Simulation summary

r2SCAN+rVV10 on rev-vdW-DF2 geometries predicts that an ordered monolayer of the thiol C11H24S (R-SH → RS* + ½ H2, R = undecyl) on clean Cu(111) (1-molecule cell, 4.55 molecules/nm²) (remark: this kind of calculation missed its lab check; without the metal adatoms that real thiolates bind; such changes were mostly too negative) has a work function change upon coating of -1.18 eV.